* ScGa<sub>2</sub>AlN<sub>4</sub> [Pm, No. 6]: PET-MAD-S 1.6 (machine-learned potential) shear modulus (Hill average) 84.77 GPa, Young's modulus (Hill average) 219.5 GPa
* MnZrO<sub>3</sub> [R-3, No. 148], under uniaxial strain of -1.6% in the [1-100] direction: DFT-PBEsol (remark: doubtful) mean electron effective mass 2.20 m_e
* GeSi<sub>3</sub>C<sub>3</sub>Sn [P3m1, No. 156]: DFT-PBEsol density of states within about 0.2 eV of the Fermi level 0.173 states/eV per atom
* GaAl<sub>2</sub>AsSb<sub>2</sub> [P3m1, No. 156]: DFT (LDA) transverse speed of sound in a polycrystal 2.724 km/s, elastic Debye temperature 302.4 K